DFT results

When BaFe₂Ga₅ (Immm) is calculated with DFT (r2SCAN), the net magnetization is 0.6 μ_B/atom. When Fe₂InSi (P4/mmm) (antiferromagnetic order between adjacent (110) planes) is calculated with DFT (PBEsol), the net magnetization is 0.0 μ_B/atom. When Fe5Co6In (Immm) is calculated with DFT (r2SCAN), the net magnetization is 2.1 μ_B/atom. When Zr₂IrCo (R-3m) (+1.5% shear, axes [110] and [001]) is calculated with BEEF-vdW, the net magnetization is 0.0 μ_B/atom.